{"compound": "Pt2Cu2Ge", "space_group": "R-3m", "method": "DFT-r2SCAN", "bandwidth of hyperbolic dispersion [eV]": 0.00, "mean ε2 over 800–2500 nm (interband only, no Drude term)": 27}